DFT results

rock-salt TaC (Fm-3m) was studied in MS2, where its ΔH<sub>f</sub> equals -0.58 eV atom⁻¹. Experiment gives TaC (Fm-3m) a formation enthalpy of -35 kcal/mol (298 K).

Within MACE-MPA-0 (machine-learned potential), L10 ZnPt (P4/mmm) is found to have a ΔH<sub>f</sub> of -0.57 eV atom⁻¹.

Within HSE06, trigonal SrRhO<sub>6</sub>I (P312) is found to have a ΔH<sub>f</sub> of -1.22 eV atom⁻¹.

Within PBEsol, tetragonal Au<sub>3</sub>In (P4/mmm) is found to have a ΔH<sub>f</sub> of -0.10 eV atom⁻¹.